Computed values

| compound | space group | method | antimony 5p occupation number per atom | occupied Sb 5p band center relative to the Fermi level [eV] |
|---|---|---|---|---|
| SbTiY | P4/nmm, No. 129 | r2SCAN meta-GGA | 3.8 | -3.47 |